Within RPBE//r2SCAN+rVV10, the reaction Sn(dmae)2* + 2 F* → Sn vacancy + SnF2(dmae)2(g) (dmae = 2-dimethylaminoethoxide) at a top Sn atom (originally bonded to 6 F) on SnF4(001) surface (surface area of 1.65 nm² per cell) (remark: not checked against measurements) is found to have an E_des of the etch product of 0.92 eV.
The reaction Zr(CF3COO)4* + 4 H* (on O) → Zr vacancy holding 4 H + Zr(CF3COO)4(g) at a top Zr atom (originally bonded to 6 O) on m-ZrO2(-111), clean surface (surface area of 1.33 nm² per cell) was studied in ωB97M-V//r2SCAN+rVV10 (remark: not checked against measurements; a state may be metastable), where its E_des of the etch product equals 7.22 eV.
Within rev-vdW-DF2//r2SCAN+rVV10, the reaction La(NMe2)2* + Cl* → La vacancy + LaCl(NMe2)2(g) at a top La atom (originally bonded to 8 Cl) on LaCl3(10-10) (1.96 nm² cell) (remark: not checked against measurements) is found to have an E_des of the etch product of 4.22 eV.
Within rev-vdW-DF2//r2SCAN+rVV10, the reaction HfH4* → Hf vacancy + HfH4(g) at a top Hf atom (originally bonded to 6 F) on HfOF2 in the amorphous phase (surface area of 1.39 nm² per cell) (remark: not checked against measurements; one site of one small amorphous model) is found to have an E_des of the etch product of 4.29 eV.
The reaction MnI* + Cl* → Mn vacancy + MnClI(g) at a top Mn atom (originally bonded to 5 Cl) on MnCl2(10-14) surface (surface area of 1.58 nm² per cell) was studied in HSE06-D3(BJ)//r2SCAN+rVV10 (remark: not checked against measurements), where its E_des of the etch product equals 3.06 eV.
Within HSE06-D3(BJ)//r2SCAN+rVV10, the reaction Hf(OCH3)4* → Hf vacancy + Hf(OCH3)4(g) at a top Hf atom (originally bonded to 6 F) on HfF4(-111) surface (surface area of 1.78 nm² per cell) (remark: not checked against measurements; a state may be metastable) is found to have an E_des of the etch product of 3.57 eV.